formula & system & functional & remark & infrared intensity (per cell, field normal to the surface) [km/mol] \\
\hline
hydroxylated monoclinic HfO2(-111), with 2.3 terminal OH and 2.3 bridging OH per nm² & band of the O-H stretch of hydrogen-bonded OH bonded to two Hf (2 modes per cell) at the reacting site before the step O-H* + Si2Cl6 → O-Si(SiCl3)Cl2* + HCl (SiCl3 = trichlorosilyl), 1.3 nm² cell & r2SCAN+rVV10 & not checked against measurements & 75 \\